compound  symmetry  functional  remark  relative energy vs. the P31c polymorph [meV atom⁻¹]
gamma-Si3N4  Fd-3m, No. 227  PBE+D3(BJ)  doubtful: it includes the strain energy of another functional's geometry  23.56